Computed values

Compound; Symmetry; Method; Single-crystal elastic constant C44 [GPa]; Isotropic Poisson ratio (VRH); Polycrystalline P-wave velocity [km s⁻¹]; Shear sound speed (polycrystalline) [km s⁻¹]; Debye temperature from elastic wave velocities [K]
Ga2 In1 O6 Sc1; R3; SevenNet-l3i5 (machine-learned potential); 58.57; 0.319; 6.526; 3.364; 500.4